DFT results

Q: What does r2SCAN meta-GGA give for an O atom (bonded to 3 In and 1 Ga; 3.29 Å from the defect) at interstitial H (charge +1; as a hydroxyl; nearest metals Zn at 2.4 Å, Zn at 2.5 Å, In at 2.7 Å, Ga at 2.7 Å and Zn at 2.8 Å) in amorphous InGaZnO4 (cooled at 3 K/ps) (remark: not checked against measurements; a learned potential made the glass; includes a lasting rearrangement of the glass; without the cell's charged background, about 0.2 eV higher per unit of positive charge; with the core hole its sign may differ)?
A: The initial-state O 1s binding-energy shift (relative to its element's mean in the defect-free film) is 0.03 eV and the initial-state O 1s binding-energy shift (relative to the same atom without the defect) is -0.04 eV.

Task: estimate the r2SCAN meta-GGA result for the sulfur-oxygen pair (S_O–Oᵢ) in low quartz (SiO₂) (defect charge of 0).
Answer: Bader charge of O (one atom 1.7 Å from the defect's centre) -1.34 e, Bader charge of Si (one atom 2.1 Å from the defect's centre) 3.12 e, Bader charge of Si (one atom 2.7 Å from the defect's centre) 3.21 e, Bader charge of O (one atom 2.8 Å from the defect's centre) -1.61 e, Bader charge of O (one atom 2.9 Å from the defect's centre) -1.62 e and Bader charge of O (mean over 2 atoms 3.0 Å from the defect's centre) -1.62 e